Computed values

| crystal | space group | system | theory | remark | formation enthalpy [eV] |
|---|---|---|---|---|---|
| SnLa₆O₁₂ | R3̄, rhombohedral | neutral lanthanum self-interstitial (Laᵢ), vs. pure elements, 38 atoms/cell | hybrid DFT (HSE06) | doubtful: it includes the strain energy of another functional's geometry | -10.24 |
| magnesium indium selenide | P4̄2m, tetragonal | neutral interstitial oxygen (Oᵢ), vs. pure elements, 28 atoms/cell | DFT-PBEsol | - | -0.71 |
| ordered Sn₀.₆Ge₀.₁Si₀.₃ | P1, triclinic | neutral silicon vacancy (V_Si) (next to 1 Ge and 3 Si), vs. pure elements, 30 atoms/cell | DFT (LDA) | doubtful: it includes the strain energy of another functional's geometry | 1.30 |
| Ga₃BAs₄ | P1, triclinic | neutral arsenic vacancy (V_As) (site 1 of 4), vs. pure elements, 32 atoms/cell | SevenNet-l3i5 (machine-learned potential) | - | 1.81 |
| Sc2S3 | C2/c | neutral Sc vacancy (site 2 of 2), 30-atom cell, Sc-rich | DFT (r2SCAN) | - | 9.23 |
| In3Al2N5 | R-3m | neutral In-on-Al antisite, 70-atom cell, from the pure elements | PET-OMat-S (machine-learned potential) | - | 2.93 |
| IrZr₃N | Cmcm, orthorhombic | neutral iridium vacancy (V_Ir), vs. pure elements, 30 atoms/cell | r2SCAN+SOC | doubtful: it includes the strain energy of another functional's geometry | 3.15 |
| LaYP2 | P4/mmm | neutral La vacancy, 32-atom cell, from the pure elements | DFT-PBEsol | - | 7.02 |